Calculated properties

| Crystal | Space group | System | observed | Functional | Remark | Result |
|---|---|---|---|---|---|---|
| Cs2PdI4 | P4/mmm | - | - | r2SCAN+rVV10 | - | net spin moment 0.00 Bohr magnetons per atom |
| NiCu2In6 | P-3m1 | - | - | r2SCAN meta-GGA | - | net spin moment 0.00 Bohr magnetons per atom |
| Pt8Te | P-3m1 | - | - | r2SCAN+rVV10 | - | G 40 GPa; modulus of elasticity 104 GPa |
| rock-salt ScN | Fm-3m | - | smallest direct gap = 2.1 eV (rock-salt) | r2SCAN meta-GGA | - | computed direct gap E_g^dir 1.29 eV |
| V₅W₁₆MoSnSb | I4mm | - | - | r2SCAN meta-GGA | - | ρ_calc 15.26 g/cm3; formation energy ΔE_cp relative to the most competing phases 84 meV/atom; atomisation energy per atom 6.77 eV atom⁻¹; total density of states (TDOS) at E_F 0.47 per eV per atom |
| Sc2Zr8O19 | P-4m2 | - | - | r2SCAN+rVV10 | - | ρ_calc 5.70 g/cm3; formation energy ΔE_cp relative to the most competing phases 71 meV/atom; atomisation energy per atom 7.56 eV atom⁻¹ |
| Al₅Si₁₈C₂₀PN₄ | Pm | - | - | HSEsol | - | E_form -0.48 eV atom⁻¹ |
| Nd3BeAlS7 | P63 | - | - | r2SCAN meta-GGA | - | ρ_calc 4.32 g/cm3; formation energy ΔE_cp relative to the most competing phases 1 meV/atom |
| Ba2CaSeO6 | Fm-3m | - | - | HSE06 hybrid DFT | - | net spin moment 0.00 Bohr magnetons per atom |
| Sr₇LaFeNb₁₅O₄₈ | P1 | - | - | r2SCAN meta-GGA | - | volume per atom 13.1 Å³ per atom |
| NaLi₂Cu₃Zn₂Al₆S₁₄ | C222 | - | - | HSE06 hybrid DFT | - | E_form -1.11 eV atom⁻¹ |
| A-type Dy₂O₃ | - | (0001) slab | - | r2SCAN meta-GGA | 4f levels left out | valence band maximum below the vacuum level 6.61 eV |